Computed values

At the DFT-r2SCAN level, an O atom (bonded to 2 In and 2 Zn; 3.48 Å from the defect) at an O vacancy holding one H (charge +1; as H on metal; the missing O was bonded to 3 In; nearest metals In at 2.0 Å, In at 2.5 Å, Zn at 2.8 Å, In at 2.9 Å and In at 3.3 Å) in amorphous In-Ga-Zn oxide (In:Ga:Zn = 4:2:3) (remark: such values missed their lab check; a learned potential made the glass) shows a quadrupole coupling C_Q of ¹⁷O of 2.15 MHz and a field-gradient asymmetry η of 0.61.
According to LAK on r2SCAN geometries, an O atom (bonded to 3 Ga; 3.28 Å from the defect) at an O vacancy (charge +2; the missing O was bonded to 1 Ga and 2 Zn; nearest metals Ga at 1.8 Å, Zn at 2.1 Å, Zn at 2.2 Å, Ga at 3.2 Å and Zn at 3.5 Å) in amorphous gallium zinc oxide with an atomic Ga:Zn ratio of 1:1 (remark: such values missed their lab check; a learned potential made the glass) has a quadrupole coupling C_Q of ¹⁷O of 3.83 MHz.
According to LAK on r2SCAN geometries, an O atom (bonded to 1 In, 1 Ga and 2 Zn; 3.21 Å from the defect) at an O vacancy (charge 0; the missing O was bonded to 1 In, 1 Ga and 2 Zn; nearest metals Ga at 1.5 Å, In at 2.0 Å, Zn at 2.1 Å, Zn at 2.8 Å and Zn at 2.9 Å) in amorphous In-Ga-Zn oxide (In:Ga:Zn = 5:1:6) (remark: such values missed their lab check; a learned potential made the glass) has a quadrupole coupling C_Q of ¹⁷O of -2.87 MHz.
At the LAK on r2SCAN geometries level, an O atom (bonded to 1 In, 1 Ga and 2 Zn; 3.36 Å from the defect) at interstitial H (charge +1; as a hydroxyl; nearest metals Zn at 2.2 Å, Zn at 2.4 Å, Zn at 2.5 Å, Ga at 2.5 Å and In at 2.7 Å) in In-Ga-Zn oxide (amorphous, 1:1:2 metal atomic ratio) (remark: such values missed their lab check; a learned potential made the glass) shows a quadrupole coupling C_Q of ¹⁷O of -2.61 MHz.
According to LAK on r2SCAN geometries, an O atom (of a hydroxyl; neighbours Ga at 1.98 Å (which has 5 O), In at 2.29 Å (5 O), In at 2.57 Å (4 O); H at 0.976 Å; 0.98 Å from the defect) at interstitial H (charge -1; as a hydroxyl; nearest metals Ga at 2.6 Å, Ga at 2.6 Å, In at 2.8 Å, Ga at 3.1 Å and Ga at 3.1 Å) in amorphous indium gallium oxide with an atomic In:Ga ratio of 1:5 (remark: such values missed their lab check; a learned potential made the glass; metals trap two of the electrons, and in HSE06 such forms are almost never as stable as charge +1) has a quadrupole coupling C_Q of ¹⁷O of -5.87 MHz and a field-gradient asymmetry η of 0.59.
According to LAK on r2SCAN geometries, an O atom (bonded to 2 In and 1 Zn; to 2 In and 2 Zn without the defect; 3.11 Å from the defect) at an O vacancy (charge 0; the missing O was bonded to 2 In and 1 Ga; nearest metals In at 1.5 Å, In at 1.6 Å, Ga at 2.9 Å, Ga at 3.1 Å and In at 3.4 Å) in In-Ga-Zn oxide (amorphous, 3:1:2 metal atomic ratio) (remark: such values missed their lab check; a learned potential made the glass; it may ionize in a larger cell; includes a lasting rearrangement of the glass) has a quadrupole coupling C_Q of ¹⁷O of 4.39 MHz.
At the DFT-r2SCAN level, an O atom (bonded to 4 Zn; 3.54 Å from the defect) at an O vacancy (charge 0; the missing O was bonded to 1 In and 3 Zn; nearest metals Zn at 1.8 Å, Zn at 1.8 Å, Zn at 1.8 Å, In at 2.2 Å and Zn at 3.1 Å) in amorphous indium zinc oxide with an atomic In:Zn ratio of 1:3 (remark: such values missed their lab check; a learned potential made the glass; includes a lasting rearrangement of the glass) shows a quadrupole coupling C_Q of ¹⁷O of 2.07 MHz and a field-gradient asymmetry η of 0.68.
According to HSE06 on r2SCAN geometries, an O atom (bonded to 1 In and 3 Zn; 3.72 Å from the defect) at interstitial H (charge +1; as a hydroxyl; nearest metals Zn at 2.3 Å, In at 2.6 Å, In at 2.6 Å, Zn at 2.6 Å and In at 2.9 Å) in amorphous indium zinc oxide with an atomic In:Zn ratio of 2:1 (remark: such values missed their lab check; a learned potential made the glass) has a quadrupole coupling C_Q of ¹⁷O of 2.05 MHz.
At the DFT-r2SCAN level, an O atom (bonded to 1 In and 2 Ga; 2.90 Å from the defect) at interstitial H (charge +1; as a hydroxyl; nearest metals In at 2.6 Å, Ga at 2.8 Å, In at 2.8 Å, Ga at 3.0 Å and Ga at 3.0 Å) in amorphous In-Ga oxide (In:Ga = 1:1) (remark: such values missed their lab check; a learned potential made the glass) shows a quadrupole coupling C_Q of ¹⁷O of 5.78 MHz and a field-gradient asymmetry η of 0.40.
According to DFT-r2SCAN, an O atom (neighbours In at 2.09 Å (which has 5 O), In at 2.13 Å (6 O), In at 2.13 Å (5 O), In at 2.58 Å (6 O); 2.78 Å from the defect) at an O vacancy holding two H (charge 0; as two H on metals; the missing O was bonded to 4 In; nearest metals In at 2.0 Å, In at 2.2 Å, In at 2.3 Å, In at 2.6 Å and In at 3.7 Å) in a-In2O3 (remark: such values missed their lab check; a learned potential made the glass; the sign means little, as η is near 1) has a quadrupole coupling C_Q of ¹⁷O of 3.50 MHz and a field-gradient asymmetry η of 0.94.
At the DFT-r2SCAN level, an O atom (bonded to 2 Ga and 1 Zn; 3.64 Å from the defect) at an O vacancy (charge 0; the missing O was bonded to 2 Ga and 1 Zn; nearest metals Ga at 1.6 Å, Ga at 1.8 Å, Zn at 2.5 Å, Ga at 3.0 Å and Ga at 3.3 Å) in amorphous Ga-Zn oxide (Ga:Zn = 5:1) (remark: such values missed their lab check; a learned potential made the glass) shows a quadrupole coupling C_Q of ¹⁷O of 5.47 MHz and a field-gradient asymmetry η of 0.35.
According to HSE06 on r2SCAN geometries, an O atom (bonded to 2 In and 2 Zn; to 3 In and 2 Zn without the defect; 3.20 Å from the defect) at an O vacancy holding one H (charge +1; as H on metal; the missing O was bonded to 4 In; nearest metals In at 2.1 Å, In at 2.2 Å, In at 2.8 Å, Zn at 3.2 Å and In at 3.2 Å) in amorphous indium zinc oxide with an atomic In:Zn ratio of 1:1 (remark: such values missed their lab check; a learned potential made the glass; includes a lasting rearrangement of the glass) has a quadrupole coupling C_Q of ¹⁷O of 5.05 MHz.
At the HSE06 on r2SCAN geometries level, an O atom (bonded to 3 In at 2.06 to 2.08 Å) in amorphous In-Ga-Zn oxide (In:Ga:Zn = 5:1:3) (defect-free, quenched sample 3) (remark: such values missed their lab check; a learned potential made the glass) shows a quadrupole coupling C_Q of ¹⁷O of 5.01 MHz.
At the LAK on r2SCAN geometries level, an O atom (of a hydroxyl; neighbours Zn at 2.03 Å (which has 4 O), In at 2.16 Å (5 O), In at 2.41 Å (6 O); H at 1.019 Å; 1.02 Å from the defect) at interstitial H (charge +1; as a hydroxyl; nearest metals Zn at 2.4 Å, Zn at 2.4 Å, In at 2.7 Å, In at 2.8 Å and In at 2.8 Å) in In-Ga-Zn oxide (amorphous, 2:1:3 metal atomic ratio) (remark: such values missed their lab check; a learned potential made the glass) shows a quadrupole coupling C_Q of ¹⁷O of 4.03 MHz and a field-gradient asymmetry η of 0.78.
According to DFT-r2SCAN, an O atom (bonded to 2 In and 1 Zn; 3.00 Å from the defect) at an O vacancy (charge +2; the missing O was bonded to 1 In, 1 Ga and 1 Zn; nearest metals Zn at 2.3 Å, Ga at 2.7 Å, In at 3.0 Å, In at 3.1 Å and Ga at 3.4 Å) in In-Ga-Zn oxide (amorphous, 2:1:2 metal atomic ratio) (remark: such values missed their lab check; a learned potential made the glass) has a quadrupole coupling C_Q of ¹⁷O of 5.61 MHz and a field-gradient asymmetry η of 0.83.
At the LAK on r2SCAN geometries level, an O atom (bonded to 3 In; 3.26 Å from the defect) at interstitial H (charge +1; as a hydroxyl; nearest metals Ga at 2.4 Å, In at 2.7 Å, Ga at 2.8 Å, Ga at 3.0 Å and In at 3.2 Å) in amorphous In-Ga oxide (In:Ga = 2:1) (remark: such values missed their lab check; a learned potential made the glass) shows a quadrupole coupling C_Q of ¹⁷O of 4.10 MHz.